{"formula": "OH-terminated amorphous HfO2 (6.7 OH nm⁻²)", "case": "reaction O-H* + HfCp(NMe2)3 → O-Hf(C5H5)(NMe2)2* + HNMe2 (HfCp(NMe2)3 = (cyclopentadienyl)tris(dimethylamido)hafnium) at a full inhibitor layer of 1-octanethiol (bound by OctSH + OH* → C8H17S* + H2O; 4.2 per nm²), less one molecule per cell,, 1.19 nm² cell, gas at 10 Pa", "xc": "transition-state theory on rev-vdW-DF2//r²SCAN+rVV10", "remark": "not checked against measurements; a surface atom is drawn up, over an unknown barrier; from a constrained structure, not a true saddle; one patch of a glass that a learned potential made; the top may be a constrained point on the way into the layer; with estimated vibrations", "log10 of the rate constant of the reaction from the adsorbed state in s⁻¹ (250 °C)": -13.7}
{"formula": "bare Ru(0001)", "case": "reaction [C5H14NSi]* + Hf(MeCp)2Me2 → Me* + [C5H14NSi]Hf(MeCp)2Me* (Hf(MeCp)2Me2 = dimethylbis(methylcyclopentadienyl)hafnium) at a full inhibitor layer of (dimethylamino)trimethylsilane (bound by SiMe3(NMe2) → SiC5H14N* + ½ H2; 1.9 per nm²), 1.57 nm² cell, gas at 10 Pa", "xc": "transition-state theory on optB88-vdW//r²SCAN+rVV10", "remark": "not checked against measurements; from a constrained structure, not a true saddle; the top may be a constrained point on the way into the layer; with estimated vibrations", "log10 of the rate constant of the reaction from the adsorbed state in s⁻¹ (250 °C)": 3.9}